Simulation summary

The (110) surface of MgRuNiGa (space group F-43m) (6.3 Å film) was studied in DFT (PBEsol), where its N(E) within ~0.2 eV of E_F equals 0.912 states/eV per atom.

DyAgSi (space group P-62m) was studied in HSE12s, where its N(E) within ~0.2 eV of E_F equals 0.113 states/eV per atom, its DOS spin polarization near E_F equals 3.09 % and its maximum site-projected spin moment equals 5.061 Bohr magnetons.

Within SOGGA, the (11-20) AuPt2Sr6 surface (space group P-31m) (11.1 Å film) (remark: doubtful) is found to have a N(E) within ~0.2 eV of E_F of 0.558 states/eV per atom.

Within HISS, Ti4TaN4 (space group I4/m) is found to have a N(E) within ~0.2 eV of E_F of 0.266 states/eV per atom.

the (101) Ni4CaSb2 surface (space group I4/mcm) (13.5 Å film) was studied in DFT (PBEsol), where its N(E) within ~0.2 eV of E_F equals 0.731 states/eV per atom.

the (110) Ga3PdIr2 surface (space group P4/mmm) (10.3 Å film) was studied in v2-sregTM, where its N(E) within ~0.2 eV of E_F equals 0.391 states/eV per atom.

Within DFT (PBEsol), SnPd2Ti2 (space group R-3m) is found to have a N(E) within ~0.2 eV of E_F of 0.979 states/eV per atom, a DOS spin polarization near E_F of 28.26 %, a polycrystalline shear modulus in the Voigt-Reuss-Hill approximation of 27.35 GPa, an isotropic Young's modulus in the Voigt–Reuss–Hill (VRH) scheme of 77.35 GPa, an elastic modulus C11 of 238.1 GPa and an elastic modulus C12 of 126.3 GPa.

Within DFT (PBEsol), Au5Ti3 (space group P4/mmm) is found to have a N(E) within ~0.2 eV of E_F of 0.832 states/eV per atom, a DOS spin polarization near E_F of -7.70 %, an elastic modulus C11 of 180.1 GPa, an elastic modulus C12 of 180.4 GPa, an elastic modulus C13 of 137.8 GPa and an elastic modulus C33 of 259.6 GPa.

Within r2SCAN-L, WV3 (space group Fm-3m) is found to have a N(E) within ~0.2 eV of E_F of 1.423 states/eV per atom and an average v_F of 4.167 10⁵ m/s.

A slab model of the (110) surface of PtRh8 (about 11 Å thick ({100} on the underlying cubic axes), with Co for the outermost Rh) was studied in DFT (PBEsol), where its N(E) within ~0.2 eV of E_F equals 1.436 states/eV per atom, its DOS spin polarization near E_F equals -34.98 % and its maximum site-projected spin moment equals 2.001 Bohr magnetons.

Within r2SCAN+D3(BJ), the (111) cubic Pt3Zr surface (6.9 Å film) is found to have a N(E) within ~0.2 eV of E_F of 0.615 states/eV per atom.

the (110) Ag5Pt surface (space group P4/mmm) (4.0 Å film) was studied in DFT (PBEsol) (remark: doubtful), where its N(E) within ~0.2 eV of E_F equals 0.431 states/eV per atom.

the (100) InAgTi surface (space group C2/m) (7.1 Å film) was studied in DFT (PBEsol), where its N(E) within ~0.2 eV of E_F equals 0.777 states/eV per atom and its maximum site-projected spin moment equals 0.616 Bohr magnetons.

La2Pd6Al (space group R-3m) was studied in r2SCAN-L, where its N(E) within ~0.2 eV of E_F equals 0.338 states/eV per atom.

the (001) Sn2PdMg2 surface (space group I4_1/amd) (9.8 Å film) was studied in r2SCAN+rVV10 (remark: doubtful), where its N(E) within ~0.2 eV of E_F equals 0.413 states/eV per atom.

Within HISS, the (101) surface of δ′-Ti2N (space group I41/amd) (11.2 Å film) is found to have a N(E) within ~0.2 eV of E_F of 0.436 states/eV per atom.